Simulation summary

Compound  Symmetry  System  Theory  Result
β-PbF2 (111) surface  -  top Pb atom (originally bonded to 7 F) carrying 1 I (the surface has 1 F fewer), 1.35 nm² cell  r2SCAN+rVV10  atoms-in-molecules (AIM) Bader charge of Pb 1.52 e; distance the Pb atom is displaced outwards -0.16 Å; shortest lead–surface bond length 2.41 Å; Nb(Pb–surface), remaining 6
InAl3P4  P-43m, #215  Pb at the In position, an ordered alloy  DFT-r2SCAN  Q_Bader(Pb), q = +1 0.74 e
anatase TiO2  I41/amd  Pb on Ti's site  DFT-r2SCAN  Q_Bader(Pb), q = 0 2.31 e